DFT results

Crystal, Symmetry, Method, Remark, Result
Ca2Pd3Ag, R-3m, optPBE-vdW, -, c33 147.7 GPa; c44 28.64 GPa; VRH Poisson's ratio 0.322
Ca2Cu3AlGe4, P-4m2, hybrid DFT (HSE06), -, c33 167.9 GPa; c44 43.21 GPa; VRH Poisson's ratio 0.257
RaBe2P2, I4/mmm, DFT (PBEsol), -, c33 121.3 GPa; c44 54.81 GPa; VRH Poisson's ratio 0.199; longitudinal sound speed in the polycrystalline material 5.042 km s⁻¹; transverse sound velocity vt of the polycrystalline aggregate 3.092 km s⁻¹; elastic-constant Debye temperature TD 386.4 K
ScHfTi2Sb2, I4mm, DFT (PBEsol), -, c33 197.4 GPa; c44 56.26 GPa; VRH Poisson's ratio 0.297; longitudinal sound speed in the polycrystalline material 4.881 km s⁻¹; transverse sound velocity vt of the polycrystalline aggregate 2.623 km s⁻¹; elastic-constant Debye temperature TD 321.9 K
Cd2Hg2SeTe3, P-4m2, DFT (LDA), -, c33 58.39 GPa; c44 21.11 GPa; VRH Poisson's ratio 0.361
La3BiSe2, P-3m1, DFT (PBEsol), -, c33 90.92 GPa; c44 56.69 GPa; VRH Poisson's ratio 0.286; longitudinal sound speed in the polycrystalline material 3.934 km s⁻¹; transverse sound velocity vt of the polycrystalline aggregate 2.153 km s⁻¹; elastic-constant Debye temperature TD 230.6 K
Ca2Mg3Ga, R-3m, hybrid DFT (HSE06), -, c33 70.98 GPa; c44 23.08 GPa; VRH Poisson's ratio 0.226
Lu2CAt2, P-3m1, rVV10, -, c33 55.85 GPa; c44 8.84 GPa; VRH Poisson's ratio 0.280
Sr3PdAl3Ge2, P-62m, DFT (PBEsol), -, c33 124.2 GPa; c44 56.49 GPa; highest Γ-point phonon frequency of the simulation cell 289.5 1/cm; VRH Poisson's ratio 0.239; longitudinal sound speed in the polycrystalline material 4.725 km s⁻¹; transverse sound velocity vt of the polycrystalline aggregate 2.767 km s⁻¹
Sc2RuNi, P4/mmm, DFT (PBEsol), -, c33 229.7 GPa; c44 53.97 GPa; VRH Poisson's ratio 0.297; longitudinal sound speed in the polycrystalline material 5.757 km s⁻¹; transverse sound velocity vt of the polycrystalline aggregate 3.091 km s⁻¹; elastic-constant Debye temperature TD 411.6 K
Hf2Ta2V3C7, R-3m, DFT (PBEsol), -, c33 535.3 GPa; c44 229.9 GPa; VRH Poisson's ratio 0.220
Sc4Bi2O, I4/mmm, DFT (r2SCAN), doubtful: it relaxed to a cell whose proportions differ from the given one's by over 8%, c33 77.12 GPa; c44 31.49 GPa; VRH Poisson's ratio 0.287; longitudinal sound speed in the polycrystalline material 4.386 km s⁻¹; transverse sound velocity vt of the polycrystalline aggregate 2.397 km s⁻¹; elastic-constant Debye temperature TD 288.0 K
AlB3P2As2, P3m1, DFT (PBEsol), -, c33 290.9 GPa; c44 57.78 GPa; VRH Poisson's ratio 0.256; empirically estimated Vickers hardness 10.07 GPa; longitudinal sound speed in the polycrystalline material 7.213 km s⁻¹; transverse sound velocity vt of the polycrystalline aggregate 4.134 km s⁻¹
La2Ir2Pt2P3, I-4m2, DFT (PBEsol), -, c33 285.4 GPa; c44 69.07 GPa; VRH Poisson's ratio 0.304; longitudinal sound speed in the polycrystalline material 4.854 km s⁻¹; transverse sound velocity vt of the polycrystalline aggregate 2.577 km s⁻¹; elastic-constant Debye temperature TD 328.0 K
Ba2Cu3Se2O2, I4/mmm, DFT (r2SCAN), -, c33 88.48 GPa; c44 34.42 GPa; VRH Poisson's ratio 0.271; longitudinal sound speed in the polycrystalline material 4.249 km s⁻¹; transverse sound velocity vt of the polycrystalline aggregate 2.382 km s⁻¹; elastic-constant Debye temperature TD 298.5 K
Hf3ZrBi2As2, P3m1, DFT (PBEsol), -, c33 175.1 GPa; c44 106.1 GPa; VRH Poisson's ratio 0.282; longitudinal sound speed in the polycrystalline material 4.114 km s⁻¹; transverse sound velocity vt of the polycrystalline aggregate 2.267 km s⁻¹; elastic-constant Debye temperature TD 268.5 K
HfTa3V8, P3m1, DFT (PBEsol), -, c33 270.4 GPa; c44 36.77 GPa; VRH Poisson's ratio 0.407
Pt2CuGa, P4/mmm, DFT (r2SCAN), -, c33 267.9 GPa; c44 82.70 GPa; VRH Poisson's ratio 0.337; longitudinal sound speed in the polycrystalline material 4.514 km s⁻¹; transverse sound velocity vt of the polycrystalline aggregate 2.239 km s⁻¹; elastic-constant Debye temperature TD 310.4 K
Ca2Pd6As3, P-62m, DFT (PBEsol), -, c33 175.5 GPa; c44 36.18 GPa; VRH Poisson's ratio 0.355; longitudinal sound speed in the polycrystalline material 4.505 km s⁻¹; transverse sound velocity vt of the polycrystalline aggregate 2.134 km s⁻¹; elastic-constant Debye temperature TD 272.7 K
YCoAl5, P4/mmm, DFT (PBEsol), -, c33 214.2 GPa; c44 69.79 GPa; VRH Poisson's ratio 0.198
NbVMn2, P4/mmm, DFT (r2SCAN), -, c33 474.1 GPa; c44 80.11 GPa; VRH Poisson's ratio 0.302; longitudinal sound speed in the polycrystalline material 6.897 km s⁻¹; transverse sound velocity vt of the polycrystalline aggregate 3.676 km s⁻¹; elastic-constant Debye temperature TD 520.7 K
SrCaS2, I41/amd, DFT (PBEsol), -, c33 132.1 GPa; c44 29.14 GPa; highest Γ-point phonon frequency of the simulation cell 240.4 1/cm; VRH Poisson's ratio 0.231; longitudinal sound speed in the polycrystalline material 5.749 km s⁻¹; transverse sound velocity vt of the polycrystalline aggregate 3.402 km s⁻¹
Sc8CS4, R-3m, DFT (PBEsol), -, c33 163.8 GPa; c44 59.54 GPa; VRH Poisson's ratio 0.245
Sc5PdGa4, P4/mmm, DFT (PBEsol), -, c33 112.4 GPa; c44 67.56 GPa; VRH Poisson's ratio 0.310; longitudinal sound speed in the polycrystalline material 5.053 km s⁻¹; transverse sound velocity vt of the polycrystalline aggregate 2.651 km s⁻¹; elastic-constant Debye temperature TD 336.6 K